DFT results

We ran DFT-PBEsol on Ge2 Pb1 Sn1 in Pmm2 ((100)-plane biaxial strain: -0.8%) and found that its lowest Γ-point phonon frequency excluding acoustic modes (imaginary reported as negative) is 26.16 cm^-1.
We ran PET-OMAD-S (machine-learned potential) on Mo1 N2 Zr1 in R-3m and found that its lowest Γ-point phonon frequency excluding acoustic modes (imaginary reported as negative) is 161.8 cm^-1.